Calculated properties

Crystal; Space group; Method; Remark; Direct optical absorption onset E_onset at 1 μm⁻¹ [eV]; Theoretical excess of the optical onset over the energy gap [eV]; Direct optical absorption onset E_onset at 10 μm⁻¹ [eV]; α_direct at λ = 589 nm [per μm]; Ideal PCE at 0.5 μm absorber thickness (direct transitions only) [%]
SrO; P63/mmc; r²SCAN shifted to the HSE06 gap; -; 4.60; 0.08; 4.94; 0.00; 0.0
monoclinic Sr2MnWO6; C2/m; r²SCAN+U shifted to the HSE06 gap; -; 3.24; 0.22; 3.36; 0.00; 2.8
Sr4FeNbO8; Cmmm; r²SCAN+U shifted to the HSE06 gap; -; 3.67; 0.60; 4.41; 0.00; 0.6
orthorhombic C3H3AgN2; Pbca; r²SCAN+rVV10 shifted to the HSE06 gap; -; 3.89; 0.05; 4.34; 0.00; 0.1
monoclinic Rb2Tl3InBr6; C2/m; r²SCAN+rVV10 shifted to the HSE06 gap; -; 2.97; 0.03; 3.74; 0.00; 4.8
V2OF8; P2/c; r²SCAN+rVV10 shifted to the HSE06 gap; -; 4.06; 0.02; 4.20; 0.00; 0.0
trigonal NaTlUCl6; P-31c; r²SCAN+U shifted to the HSE06 gap; -; 3.28; 0.06; 5.44; 0.00; 0.7
monoclinic Na5PuO6; C2/m; r²SCAN shifted to the HSE06 gap; -; 3.58; 0.19; 3.70; 0.00; 1.0
KNbO(SeO3)2; Cmc21; r²SCAN+rVV10 shifted to the HSE06 gap; -; 4.46; 0.04; 4.88; 0.00; 0.0
rhombohedral Na2Co3Cl8; R-3m; r²SCAN+U shifted to the HSE06 gap; -; 4.60; 0.28; 5.31; 0.00; 0.0
orthorhombic CsNa2CuBr4; Cmcm; r²SCAN+rVV10 shifted to the HSE06 gap; -; 4.03; 0.09; 4.80; 0.00; 0.0
orthorhombic RbPb2YF8; Pmmm; r²SCAN shifted to the HSE06 gap; -; 6.21; 0.52; 6.44; 0.00; 0.0
HgFe2Cl8; C2/m; r²SCAN+U+rVV10 shifted to the HSE06 gap; -; 3.38; 0.15; 3.56; 0.00; 1.8
triclinic Li2PbPaCl8; P-1; r²SCAN+rVV10 shifted to the HSE06 gap; -; 4.52; 1.21; 6.63; 0.00; 0.2
trigonal Sr3MnSi2O8; P-3m1; r²SCAN+U shifted to the HSE06 gap; -; 5.91; 0.94; 6.95; 0.00; 0.0
tetragonal FrSeH; I4/m; r²SCAN+rVV10 shifted to the HSE06 gap; -; 3.81; 0.09; 4.33; 0.00; 0.3
hexagonal SnBr2; P6_3/m; r²SCAN+rVV10 shifted to the HSE06 gap; -; 3.34; 0.15; 3.83; 0.00; 2.0
orthorhombic BiOF; Pnma; r²SCAN+rVV10 shifted to the HSE06 gap; -; 4.67; 0.09; 5.00; 0.00; 0.0
SrGa2Se2S2; Cccm; r²SCAN+rVV10 shifted to the HSE06 gap; -; 4.06; 0.83; 4.21; 0.00; 0.0
tetragonal Sr2FeO3Cl; P4/nmm; r²SCAN+U shifted to the HSE06 gap; -; 4.02; 0.13; 4.16; 0.00; 0.0
MgHBr; Pbca; r²SCAN+rVV10 shifted to the HSE06 gap; -; 5.46; 0.27; 5.85; 0.00; 0.0
monoclinic Cs2YbF5; C2/m; r²SCAN shifted to the HSE06 gap; -; 6.64; 0.01; 9.66; 0.00; 0.0
TmVO4; I41/a; r²SCAN shifted to the HSE06 gap; 4f levels left out; 4.40; 0.18; 4.72; 0.00; 0.0
tetragonal RbCaCl3; I4/mcm; r²SCAN+rVV10 shifted to the HSE06 gap; -; 6.84; 0.11; 7.39; 0.00; 0.0
Fr4KLiGa2F12; R-3m; r²SCAN shifted to the HSE06 gap; -; 8.33; 0.22; 9.03; 0.00; 0.0
tetragonal ordered MgTe0.2Se0.8; I-4m2; r²SCAN+rVV10 shifted to the HSE06 gap; -; 3.42; 0.61; 4.51; 0.00; 2.5
monoclinic K2ThCl8; C2/m; r²SCAN+rVV10 shifted to the HSE06 gap; -; 4.54; 0.12; 4.77; 0.00; 0.0
tetragonal Sr2FeSbO6; I4/m; r²SCAN+U shifted to the HSE06 gap; -; 3.98; 0.51; 4.14; 0.00; 0.1
MgCdS2; P1; r²SCAN shifted to the HSE06 gap; -; 3.06; 0.10; 4.06; 0.00; 4.0
orthorhombic LiZnP3O9; P2_12_12_1; r²SCAN shifted to the HSE06 gap; -; 8.13; 0.76; 9.02; 0.00; 0.0
CsLi7(P2O7)2; P-1; r²SCAN shifted to the HSE06 gap; -; 8.09; 0.82; 8.96; 0.00; 0.0
rhombohedral CsBe2(BO3)F2; R32; r²SCAN shifted to the HSE06 gap; -; 8.55; 0.73; 9.19; 0.00; 0.0